{"formula": "VAl₁₄", "sg": "P4₂/mnm", "case": "(101) surface", "xc": "r²SCAN", "work function [eV]": 4.10}
{"formula": "TaFeIr₂Al₂", "sg": "P3̄m1", "case": "(0001) surface", "xc": "r²SCAN", "work function [eV]": 3.85}
{"formula": "MgHf3N4", "sg": "I4/mmm", "case": "(100) surface", "xc": "r²SCAN", "work function [eV]": 1.91}
{"formula": "Ca₂Cu₂Ga", "sg": "Immm", "case": "(001) surface", "xc": "r²SCAN", "work function [eV]": 2.13}
{"formula": "Sc2Co3Ga", "sg": "P-3m1", "case": "(11-20) surface", "xc": "r²SCAN", "work function [eV]": 4.00}
{"formula": "B20 RhSn", "case": "(210) surface", "xc": "r²SCAN", "work function [eV]": 4.55}
{"formula": "NiIr₃", "sg": "P6₃/mmc", "case": "(101̄0) surface", "xc": "r²SCAN", "work function [eV]": 5.22}
{"formula": "Pt₃InSn₅", "sg": "C2/m", "case": "(021) surface", "xc": "r²SCAN", "work function [eV]": 4.39}
{"formula": "NiAg₆Al₂", "sg": "I4/mmm", "case": "(109) surface, ISPIN = 1", "xc": "r²SCAN", "work function [eV]": 4.50}
{"formula": "Hf₂N₂Te", "sg": "P6₃/mmc", "case": "(0001) surface", "xc": "r²SCAN", "work function [eV]": 5.05}
{"formula": "VRu3Ir2", "sg": "Cmcm", "case": "(001) surface", "xc": "r²SCAN", "work function [eV]": 5.08}
{"formula": "RuPtSn₂", "sg": "P3̄m1", "case": "(202̄1) surface", "xc": "r²SCAN", "work function [eV]": 4.27}